DFT results

Pca2₁ HfO₂ with 6.25% Nd on cation sites, compensated by vacancies on 1.56% of O sites, biaxially strained (0%) (001) film, one Hf₃₀Nd₂O₆₃ special quasi-random supercell, monodomain state, direction 1 the long axis and direction 3 the polar axis, with P measured from fluorite by r2SCAN+rVV10 (remark: not checked against measurements) -> elastic constant C11 375 GPa, elastic constant C22 384 GPa, elastic constant C33 381 GPa, elastic constant C23 127 GPa, elastic constant C13 114 GPa, elastic constant C12 146 GPa
cubic AlZr₃ in Pm3̄m, random distribution of zirconium vacancies, 5.8 defects per 100 lattice sites, i.e. 8% of the Zr sublattice, static lattice, directionally averaged by PBEsol + Kubo-Greenwood -> residual resistivity 119 μΩ cm, residual resistivity per defect concentration 21 μΩ cm per % of sites